According to HSE06@PBE, PbGePBr (Pmn21) (+2% biaxial strain in the (010) plane, other dimensions held) has a calculated minimum direct energy gap of 1.429 eV.